Relaxed structures from a DFT study of a free-standing (001) film of 6 cation layers cut from polar orthorhombic (Pca21) ZrO2; polar axis c, 1×2 cell, with 2 × (OH⁻ added on the positive face and H⁺ added on the negative face), doped with 2 La for Zr and 1 O vacancy per 53 Å² cell

They can include metastable forms, forms that only their symmetry keeps from distorting, and reference structures, such as a clean host or a free molecule. Many lattices were held, and may come from another functional. Learned potentials proposed many of the starting structures, and made any amorphous part.

A film (4 H, 2 La, 49 O and 22 Zr atoms), relaxed in r2SCAN+rVV10:
77
Lattice="5.0622 0 0 0 10.5463 0 0 0 30.7" pbc="T T F"
H 1.34 1.99 7.016
O 1.955 1.344 7.393
H 3.275 4.839 7.421
O 2.518 4.214 7.459
O 4.487 6.059 8.085
O 0.408 8.693 8.195
O 0.088 3.267 8.321
O 4.206 0.629 8.661
Zr 3.357 2.495 8.705
Zr 0.986 4.978 8.759
Zr 0.976 10.538 8.786
Zr 3.873 7.784 8.9
O 2.181 6.573 9.762
O 2.587 9.259 9.779
O 1.999 1.357 10.018
O 2.497 3.909 10.014
O 0.199 4.693 10.7
O 4.533 7.288 10.691
O 4.353 2.12 10.83
O 0.264 9.929 10.76
Zr 3.521 0.268 11.152
Zr 3.446 5.425 11.236
Zr 1.313 8.147 11.17
Zr 1.113 2.83 11.319
O 2.163 6.691 12.429
O 2.63 9.314 12.403
O 2.128 1.397 12.519
O 2.539 4.054 12.539
O 4.483 5.937 13.114
O 0.28 8.569 13.093
O 4.462 0.676 13.214
O 0.217 3.31 13.215
Zr 3.601 7.754 13.725
Zr 1.163 10.377 13.717
Zr 3.515 2.483 13.786
Zr 1.162 5.136 13.807
O 2.134 1.256 15.036
O 2.19 6.538 15.035
O 2.563 9.162 14.979
O 2.583 3.884 15.064
O 0.208 4.581 15.6
O 4.581 7.273 15.568
O 0.22 9.885 15.616
O 4.506 1.954 15.832
Zr 3.498 0.132 16.173
Zr 3.568 5.48 16.29
Zr 1.23 8.105 16.333
Zr 1.201 2.866 16.36
O 2.285 1.387 17.617
O 2.575 4.132 17.598
O 2.297 6.765 17.638
O 2.73 9.363 17.55
O 4.747 6.005 17.936
O 0.319 8.792 18.126
O 0.267 3.401 18.19
Zr 3.573 2.586 18.79
Zr 3.776 7.714 18.838
Zr 1.248 5.233 19.016
Zr 1.468 10.345 19.017
O 4.742 0.872 19.109
O 2.921 9.14 20.116
O 2.409 1.298 20.25
O 2.929 3.899 20.15
O 2.577 6.46 20.22
O 0.045 6.912 20.257
O 0.477 4.375 20.775
O 0.589 9.751 20.9
Zr 3.989 0.253 21.148
Zr 3.908 5.381 21.346
La 1.526 7.924 21.782
La 1.705 2.835 21.984
O 4.525 1.835 22.154
O 2.775 4.691 22.792
O 4.475 6.927 22.812
O 2.93 9.881 22.776
H 4.218 6.611 23.684
H 3.215 10.109 23.664

A film (4 H, 2 La, 49 O and 22 Zr atoms), relaxed in r2SCAN+rVV10:
77
Lattice="5.0622 0 0 0 10.5463 0 0 0 30.8" pbc="T T F"
H 1.651 1.911 7.022
O 2.263 1.267 7.406
H 3.58 4.764 7.428
O 2.822 4.141 7.466
O 4.788 5.991 8.11
O 0.71 8.625 8.18
O 0.39 3.199 8.321
O 4.513 0.554 8.684
Zr 3.664 2.423 8.717
Zr 1.292 4.907 8.766
Zr 1.284 10.459 8.794
Zr 4.189 7.721 8.919
O 2.486 6.507 9.773
O 2.887 9.182 9.79
O 2.297 1.282 10.032
O 2.797 3.837 10.019
O 0.504 4.621 10.706
O 4.841 7.225 10.717
O 4.652 2.06 10.826
O 0.56 9.826 10.757
Zr 3.838 0.198 11.156
Zr 3.749 5.352 11.242
Zr 1.628 8.073 11.186
Zr 1.417 2.758 11.327
O 2.465 6.619 12.43
O 2.931 9.249 12.421
O 2.43 1.314 12.536
O 2.84 3.986 12.543
O 4.804 0.59 13.138
O 4.789 5.883 13.104
O 0.52 3.251 13.217
O 0.62 8.498 13.204
Zr 3.906 7.694 13.731
Zr 3.825 2.381 13.788
Zr 1.448 5.062 13.791
Zr 1.49 10.338 13.762
O 2.504 6.466 14.994
O 2.901 9.105 15.008
O 2.443 1.165 15.068
O 2.867 3.817 15.088
O 4.824 1.846 15.582
O 0.487 4.593 15.623
O 4.836 7.181 15.613
O 0.511 9.787 15.819
Zr 1.553 7.986 16.172
Zr 1.448 2.762 16.293
Zr 3.827 0.158 16.373
Zr 3.811 5.391 16.354
O 2.314 6.651 17.546
O 2.438 1.424 17.615
O 2.732 9.229 17.624
O 2.74 4.053 17.676
O 0.271 3.291 17.915
O 4.729 6.1 18.129
O 4.751 0.702 18.213
Zr 1.266 5.006 18.835
Zr 1.45 10.452 18.828
Zr 3.761 2.547 19.025
Zr 3.566 7.621 19.021
O 0.276 8.729 19.149
O 2.102 6.443 20.104
O 2.071 1.182 20.226
O 4.914 4.169 20.163
O 2.405 3.764 20.269
O 2.628 9.122 20.258
O 4.519 1.682 20.803
O 4.446 7.018 20.907
Zr 1.046 8.047 21.144
Zr 0.982 2.822 21.393
La 3.39 0.044 21.906
La 3.564 5.175 21.873
O 0.486 9.655 22.15
O 0.352 4.074 22.773
O 2.122 7.18 22.787
O 2.315 2.021 22.923
H 1.803 7.362 23.674
H 2.068 2.381 23.778

A film (4 H, 2 La, 49 O and 22 Zr atoms), relaxed in r2SCAN+rVV10:
77
Lattice="5.0622 0 0 0 10.5463 0 0 0 31.3" pbc="T T F"
H 1.84 1.621 7.012
H 3.386 5.004 7.725
O 2.236 1.28 7.82
O 2.634 4.392 7.815
O 0.089 9.123 8.334
O 0.147 3.466 8.558
O 4.747 6.361 8.665
Zr 3.466 2.676 8.988
Zr 1.12 5.133 9.195
Zr 1.116 10.52 9.217
Zr 4.113 8.001 9.649
O 4.572 1.091 9.65
O 2.598 9.329 10.094
O 2.364 6.683 10.259
O 2.207 1.455 10.448
O 2.724 3.972 10.408
O 0.338 4.648 11
O 0.168 9.584 10.98
O 4.668 7.204 11.491
Zr 3.732 0.44 11.647
Zr 1.35 2.864 11.691
Zr 3.611 5.338 11.806
Zr 1.523 8.078 11.755
O 4.507 2.358 12.022
O 2.72 9.512 12.674
O 2.348 6.566 12.938
O 2.106 1.422 13.021
O 2.211 4.073 13.086
O 4.653 5.229 13.593
O 4.649 0.336 13.664
O 0.944 8.409 13.756
La 3.891 7.969 14.244
Zr 1.411 10.404 14.294
La 3.864 2.644 14.365
Zr 1.348 5.362 14.6
O 2.31 1.266 15.686
O 2.569 4.051 15.741
O 2.579 6.594 15.723
O 2.685 9.279 15.749
O 0.167 4.224 16.054
O 0.072 6.765 16.059
O 0.238 9.619 16.11
O 4.794 1.739 16.401
Zr 3.736 0.104 16.942
Zr 1.42 8.05 16.902
Zr 1.403 2.724 16.971
Zr 3.764 5.406 16.963
O 2.793 3.94 18.241
O 2.376 1.313 18.254
O 2.388 6.602 18.256
O 2.773 9.23 18.396
O 0.316 8.481 18.586
O 4.778 0.641 18.815
O 0.392 3.282 18.837
O 4.735 5.932 18.868
Zr 3.764 2.337 19.467
Zr 1.395 5.062 19.479
Zr 1.362 10.264 19.509
Zr 3.799 7.716 19.65
O 2.724 3.74 20.725
O 2.394 1.132 20.782
O 2.323 6.339 20.799
O 5.013 9.401 20.804
O 2.499 9.064 21.144
O 4.835 1.614 21.528
O 0.254 4.306 21.524
O 4.675 6.948 21.507
Zr 1.532 2.69 22.033
Zr 3.511 5.199 22.044
Zr 3.836 10.508 22.079
Zr 0.998 8.128 22.235
O 2.355 1.016 23.324
O 2.579 3.916 23.264
O 4.963 9.367 23.341
O 2.315 6.84 23.356
H 2.421 1.144 24.274
H 2.233 6.621 24.288

A film (4 H, 2 La, 49 O and 22 Zr atoms), relaxed in r2SCAN+rVV10:
77
Lattice="5.0622 0 0 0 10.5463 0 0 0 31.4" pbc="T T F"
H 1.937 1.537 6.975
O 2.165 1.36 7.892
H 3.222 5.155 7.939
O 2.47 4.547 8.076
O 0.048 9.23 8.247
O 4.804 6.392 8.505
O 5.058 3.613 8.728
Zr 3.332 2.774 9.112
Zr 1.062 0.023 9.236
Zr 0.959 5.175 9.502
Zr 4.174 7.983 9.54
O 4.543 1.172 9.724
O 2.583 9.342 10.114
O 2.562 6.702 10.433
O 2.162 1.464 10.511
O 2.626 3.985 10.599
O 0.114 9.419 10.861
O 0.055 6.841 11.028
O 0.142 4.241 11.326
Zr 3.659 0.312 11.524
Zr 3.652 5.495 11.845
Zr 1.543 8.152 11.816
Zr 1.44 2.791 12.072
O 0.117 1.229 12.502
O 2.89 9.357 12.821
O 2.725 1.429 12.988
O 2.654 4.273 13.091
O 2.439 6.787 13.138
O 0.364 8.551 13.525
O 4.736 5.823 13.732
O 0.976 3.123 14.137
La 1.309 0.073 14.4
La 3.883 2.743 14.536
Zr 3.834 7.746 14.456
Zr 1.388 5.185 14.585
O 2.879 9.131 15.733
O 2.456 6.561 15.756
O 2.56 1.299 15.926
O 2.71 4.084 15.953
O 4.906 7.07 16.181
O 5.01 1.679 16.394
O 0.291 4.46 16.364
O 0.369 9.686 16.389
Zr 1.452 8.068 17.013
Zr 3.804 0.13 17.113
Zr 1.461 2.792 17.09
Zr 3.753 5.491 17.116
O 2.421 1.384 18.414
O 2.82 4.019 18.422
O 2.402 6.674 18.366
O 2.808 9.286 18.479
O 0.386 8.514 18.768
O 4.807 0.711 18.934
O 0.412 3.31 18.967
O 4.748 6 19.011
Zr 3.782 2.411 19.636
Zr 1.39 5.1 19.615
Zr 1.389 10.314 19.616
Zr 3.832 7.779 19.781
O 2.388 1.18 20.935
O 2.718 3.789 20.882
O 2.341 6.387 20.913
O 5.028 9.49 20.938
O 2.517 9.116 21.251
O 0.249 4.366 21.635
O 4.685 7.017 21.642
O 4.822 1.691 21.674
Zr 3.836 0.025 22.211
Zr 1.532 2.745 22.183
Zr 3.51 5.266 22.177
Zr 1.005 8.204 22.357
O 2.567 3.992 23.405
O 2.358 1.076 23.474
O 2.324 6.913 23.475
O 4.967 9.427 23.472
H 2.425 1.196 24.425
H 2.229 6.683 24.403

A film (4 H, 2 La, 49 O and 22 Zr atoms), relaxed in r2SCAN+rVV10:
77
Lattice="5.0622 0 0 0 10.5463 0 0 0 30.8" pbc="T T F"
H 1.48 2.089 6.98
O 2.096 1.442 7.356
O 2.64 4.332 7.43
H 3.397 4.945 7.391
O 0.479 8.826 7.913
O 0.178 3.415 8.236
O 4.619 6.174 8.398
O 4.389 0.727 8.647
Zr 3.51 2.551 8.644
Zr 1.159 10.536 8.673
Zr 1.141 5.054 8.783
Zr 4.217 8.017 9.134
O 2.356 6.677 9.747
O 2.701 9.316 9.707
O 2.125 1.371 10.023
O 2.599 3.91 9.951
O 0.245 9.661 10.469
O 4.567 2.215 10.764
O 0.438 4.769 10.843
Zr 3.722 0.379 11.047
Zr 3.571 5.402 11.035
O 4.778 7.261 10.951
Zr 1.593 8.142 11.255
Zr 1.312 2.863 11.401
O 2.73 9.598 12.284
O 2.645 6.661 12.355
O 2.931 4.085 12.507
O 2.383 1.502 12.575
O 4.758 0.599 13.026
O 0.956 8.395 13.244
O 0.431 3.29 13.283
Zr 3.728 2.512 13.845
Zr 1.402 10.478 13.814
La 1.302 5.356 13.949
La 3.879 8.111 13.862
O 2.382 1.295 15.125
O 2.848 3.911 15.186
O 2.606 6.64 15.295
O 2.646 9.361 15.31
O 0.206 9.723 15.496
O 5.058 6.92 15.606
O 4.793 1.878 15.679
O 0.426 4.504 16.128
Zr 3.765 0.202 16.438
Zr 1.427 2.787 16.443
Zr 1.408 8.076 16.435
Zr 3.756 5.477 16.566
O 2.399 1.396 17.713
O 2.803 3.999 17.765
O 2.355 6.689 17.804
O 2.752 9.326 17.924
O 0.265 8.581 18.052
O 4.807 0.749 18.209
O 0.432 3.271 18.496
O 4.678 6.028 18.483
Zr 3.749 2.421 19
Zr 1.355 5.116 18.963
Zr 1.339 10.349 19.006
Zr 3.761 7.816 19.192
O 2.686 3.83 20.24
O 2.369 1.201 20.261
O 2.231 6.416 20.327
O 4.971 9.475 20.279
O 2.46 9.138 20.657
O 4.799 1.664 21.002
O 0.186 4.379 21.102
O 4.586 7.049 21.065
Zr 1.475 2.779 21.525
Zr 3.798 0.028 21.586
Zr 3.445 5.282 21.574
Zr 0.966 8.181 21.739
O 2.315 1.094 22.807
O 2.512 3.984 22.779
O 4.945 9.45 22.831
O 2.252 6.914 22.895
H 2.377 1.23 23.757
H 2.141 6.679 23.82

A film (4 H, 2 La, 49 O and 22 Zr atoms), relaxed in r2SCAN+rVV10:
77
Lattice="5.0622 0 0 0 10.5463 0 0 0 31.3" pbc="T T F"
H 2.011 1.653 7.022
H 3.294 5.115 7.839
O 2.271 1.398 7.913
O 2.552 4.516 8.033
O 0.068 9.303 8.179
O 4.939 6.431 8.39
O 0.056 3.623 8.579
Zr 3.446 2.792 9.124
Zr 1.129 0.026 9.194
Zr 1.028 5.166 9.416
Zr 4.226 7.961 9.436
O 4.676 1.23 9.796
O 2.627 9.323 10.015
O 2.646 6.67 10.304
O 2.261 1.431 10.545
O 2.626 3.982 10.571
O 0.146 9.382 10.773
O 0.093 6.799 10.947
O 0.158 4.167 11.162
Zr 3.734 0.291 11.518
Zr 1.594 8.113 11.662
Zr 3.717 5.443 11.83
Zr 1.464 2.786 12.036
O 0.179 1.08 12.624
O 2.94 9.355 12.668
O 2.318 6.605 12.946
O 2.634 1.3 13.086
O 2.826 4.056 13.082
O 0.666 8.749 13.415
O 4.771 5.904 13.656
O 0.656 3.366 13.816
Zr 1.327 10.542 14.171
Zr 1.441 5.165 14.372
La 3.808 7.967 14.429
La 3.879 2.462 14.693
O 4.542 10.514 15.143
O 1.856 1.385 15.72
O 2.57 4.028 15.837
O 2.212 6.563 15.786
O 2.256 9.305 15.808
O 0.133 4.426 16.37
O 4.616 7.304 16.678
Zr 3.66 10.515 17.022
Zr 1.269 2.801 17.102
Zr 3.572 5.453 17.058
O 4.422 1.884 17.215
Zr 1.358 8.02 17.175
O 0.338 9.794 17.764
O 2.287 1.171 18.325
O 2.63 3.965 18.321
O 2.2 6.568 18.398
O 2.815 9.094 18.469
O 0.387 3.204 19.141
O 4.591 5.898 19.061
Zr 3.626 2.385 19.429
Zr 1.38 10.302 19.631
Zr 1.247 5.01 19.684
Zr 3.641 7.611 19.81
O 0.456 8.443 19.985
O 4.646 0.645 20.104
O 2.798 3.803 20.822
O 2.276 1.305 20.9
O 2.27 6.387 20.916
O 2.669 9.181 21.12
O 0.347 4.453 21.619
O 4.52 6.998 21.784
Zr 3.877 0.299 22.085
Zr 1.149 7.974 22.052
Zr 3.546 5.199 22.177
Zr 1.546 2.751 22.278
O 4.823 1.952 22.551
O 0.207 9.577 22.707
O 2.612 3.997 23.449
O 2.261 6.822 23.443
O 2.452 1.082 23.488
H 2.896 1.486 24.244
H 1.97 6.446 24.278

A film (4 H, 2 La, 49 O and 22 Zr atoms), relaxed in r2SCAN+rVV10:
77
Lattice="5.0622 0 0 0 10.5463 0 0 0 30.8" pbc="T T F"
H 1.578 1.993 7.02
O 2.176 1.356 7.437
O 2.709 4.246 7.515
H 3.467 4.872 7.473
O 4.681 6.084 8.111
O 0.564 8.74 8.267
O 0.29 3.293 8.39
Zr 1.185 0.028 8.844
O 4.404 0.668 8.792
Zr 3.55 2.546 8.769
Zr 1.174 5.017 8.816
Zr 4.038 7.795 8.94
O 2.355 6.607 9.814
O 2.771 9.292 9.785
O 2.191 1.416 10.052
O 2.703 3.96 10.077
O 4.698 7.33 10.739
O 0.389 4.743 10.755
O 4.561 2.164 10.912
O 0.506 9.991 10.857
Zr 3.743 0.307 11.152
Zr 1.477 8.158 11.214
Zr 3.638 5.459 11.338
Zr 1.318 2.893 11.379
O 2.827 9.334 12.371
O 2.377 1.431 12.513
O 2.31 6.723 12.481
O 2.728 4.095 12.616
O 4.656 5.99 13.212
O 0.408 8.628 13.197
O 0.405 3.354 13.262
O 4.653 0.647 13.362
Zr 1.464 10.449 13.611
Zr 3.698 7.803 13.815
Zr 3.737 2.492 13.895
Zr 1.335 5.157 13.884
O 2.495 9.217 14.93
O 2.19 1.326 15.052
O 2.375 6.447 15.07
O 2.761 3.9 15.17
O 4.739 2.097 15.708
O 4.421 7.508 15.742
O 0.439 4.73 15.818
La 3.76 0.064 16.421
Zr 1.434 2.781 16.416
Zr 3.709 5.484 16.399
La 1.317 8.011 16.695
O 0.795 10.285 17.329
O 2.824 4.061 17.735
O 2.644 1.491 17.925
O 2.505 6.512 17.888
O 0.381 3.276 18.199
O 4.908 6.238 18.233
O 3.049 9.155 18.225
Zr 1.352 5.033 18.884
Zr 3.792 2.657 19.246
Zr 1.593 10.448 19.193
Zr 3.719 7.611 19.373
O 0.464 8.663 19.606
O 0.003 1.03 20.046
O 2.386 3.823 20.256
O 2.213 6.361 20.351
O 2.591 1.335 20.49
O 4.883 3.948 20.779
O 2.734 9.154 20.813
O 4.608 6.754 21.193
Zr 1.134 7.968 21.549
Zr 3.318 5.11 21.626
Zr 3.915 0.26 21.816
Zr 1.317 2.526 21.769
O 0.198 9.429 22.467
O 4.763 1.821 22.633
O 2.296 3.893 22.817
O 2.276 6.734 22.887
O 2.238 0.797 22.952
H 1.521 0.16 23.121
H 2.03 6.475 23.78

A film (4 H, 2 La, 49 O and 22 Zr atoms), relaxed in r2SCAN+rVV10:
77
Lattice="5.0622 0 0 0 10.5463 0 0 0 30.8" pbc="T T F"
H 1.238 2.911 6.986
H 3.797 10.373 7.618
O 1.355 3.551 7.694
O 3.062 9.715 7.732
O 5.058 0.921 8.015
O 3.82 6.286 8.093
O 0.733 8.414 8.445
La 1.248 5.768 8.63
La 3.98 2.886 8.787
Zr 1.354 10.377 8.898
Zr 3.876 8.055 8.973
O 2.372 1.41 9.95
O 2.615 4.204 10.139
O 2.435 6.863 10.242
O 2.778 9.351 10.281
O 0.133 4.546 10.4
O 4.866 7.238 10.694
O 0.315 9.941 10.695
O 4.778 2.025 10.817
Zr 1.398 3.025 11.337
Zr 3.69 0.371 11.397
Zr 3.697 5.595 11.352
Zr 1.41 8.256 11.465
O 2.336 1.582 12.619
O 2.733 4.211 12.679
O 2.351 6.831 12.741
O 2.756 9.492 12.762
O 0.366 3.539 13.208
O 4.738 6.129 13.235
O 4.702 0.853 13.305
O 0.384 8.771 13.307
Zr 3.732 2.647 13.906
Zr 1.359 0.012 13.966
Zr 1.368 5.284 13.962
Zr 3.742 7.894 13.97
O 2.364 1.406 15.207
O 2.753 4.026 15.23
O 2.381 6.652 15.262
O 2.788 9.303 15.304
O 4.73 2.116 15.774
O 4.765 7.343 15.776
O 0.414 10.035 15.824
O 0.388 4.75 15.853
Zr 3.746 0.336 16.471
Zr 1.376 2.964 16.475
Zr 3.725 5.618 16.522
Zr 1.382 8.221 16.492
O 2.383 1.586 17.748
O 2.742 4.213 17.776
O 2.368 6.875 17.81
O 2.785 9.511 17.928
O 0.351 8.723 18.207
O 4.777 0.935 18.266
O 0.367 3.513 18.379
O 4.684 6.189 18.432
Zr 3.73 2.613 19.001
Zr 1.337 5.315 19.008
Zr 1.334 10.528 19.009
Zr 3.76 7.983 19.188
O 2.343 1.401 20.292
O 2.685 4.01 20.251
O 2.276 6.603 20.327
O 4.976 9.725 20.339
O 2.464 9.335 20.669
O 4.772 1.909 21.034
O 0.209 4.59 21.031
O 4.624 7.242 21.048
Zr 1.48 2.969 21.547
Zr 3.784 0.247 21.603
Zr 3.461 5.483 21.57
Zr 0.949 8.425 21.763
O 2.29 1.305 22.841
O 2.518 4.201 22.783
O 2.262 7.131 22.881
O 4.908 9.655 22.872
H 2.354 1.441 23.791
H 2.178 6.915 23.814

A film (4 H, 2 La, 49 O and 22 Zr atoms), relaxed in r2SCAN+rVV10:
77
Lattice="5.0622 0 0 0 10.5463 0 0 0 30.9" pbc="T T F"
H 1.307 1.682 6.991
H 3.449 5.461 7.681
O 2.636 6.008 7.787
O 1.49 1.767 7.933
O 4.954 4.566 8.043
O 1.395 8.889 8.126
O 4.251 0.093 8.477
La 3.93 2.524 8.728
La 3.662 8.234 8.651
Zr 1.21 5.384 9.208
Zr 1.108 10.518 9.17
O 2.584 4.063 10.1
O 2.471 1.371 10.29
O 2.566 6.746 10.343
O 0.044 6.755 10.314
O 2.517 9.363 10.398
O 5.033 1.556 10.699
O 0.167 4.212 10.772
O 0.054 9.407 10.763
Zr 3.739 5.443 11.429
Zr 3.692 0.155 11.49
Zr 1.457 2.762 11.472
Zr 1.391 8.019 11.508
O 2.804 3.967 12.73
O 2.37 1.326 12.82
O 2.389 6.574 12.822
O 2.781 9.212 12.852
O 4.822 5.971 13.192
O 4.759 0.633 13.373
O 0.422 3.273 13.403
O 0.406 8.535 13.397
Zr 1.407 5.037 14.024
Zr 3.768 2.396 14.053
Zr 3.751 7.674 14.058
Zr 1.394 10.308 14.07
O 2.776 3.801 15.318
O 2.405 6.408 15.343
O 2.388 1.157 15.353
O 2.803 9.06 15.412
O 4.744 1.869 15.912
O 0.405 4.52 15.936
O 4.787 7.094 15.85
O 0.42 9.792 15.919
Zr 3.761 0.086 16.601
Zr 1.397 2.733 16.572
Zr 3.744 5.381 16.616
Zr 1.39 7.977 16.586
O 2.389 1.354 17.871
O 2.757 3.977 17.87
O 2.383 6.639 17.903
O 2.792 9.272 18.042
O 0.355 8.49 18.298
O 4.786 0.692 18.393
O 0.378 3.28 18.47
O 4.7 5.956 18.529
Zr 3.745 2.377 19.106
Zr 1.352 5.077 19.102
Zr 1.349 10.29 19.126
Zr 3.776 7.744 19.293
O 2.361 1.162 20.408
O 2.695 3.771 20.351
O 2.293 6.364 20.422
O 4.988 9.476 20.446
O 2.476 9.096 20.781
O 4.791 1.666 21.148
O 0.222 4.348 21.129
O 4.639 7 21.154
Zr 3.8 0.006 21.714
Zr 1.497 2.728 21.654
Zr 3.476 5.242 21.667
Zr 0.963 8.182 21.873
O 2.536 3.962 22.885
O 2.308 1.063 22.953
O 2.276 6.882 22.982
O 4.926 9.413 22.981
H 2.366 1.193 23.904
H 2.181 6.644 23.909
